Calculated properties

DFT-r2SCAN gives regular network Hf-O bond near the interface of a-In3GaZn2O8 with an a-HfO2 overlayer (0.8 Å into the amorphous HfO2 from interface 1, total charge 0, reaction: Hf-O + H2 → Hf-H + H-O) (remark: one path at one site in one model; not checked against measurements) a forward barrier of 0.54 eV, a reverse barrier of 0.44 eV and a reaction energy (final less initial state) of 0.10 eV.

DFT-HSE06 gives V_O near the a-SiO2/a-InGaZnO4 interface, model 2 (1.8 Å into the amorphous SiO2 from interface 1, total charge 0, reaction: Si-Si + a free H atom → Si• + H-Si, or a bridge of H) (remark: one path at one site in one model; may include a change elsewhere in the stack; not checked against measurements) a forward barrier of 0.06 eV, a reverse barrier of 2.52 eV and a reaction energy (final less initial state) of -2.46 eV.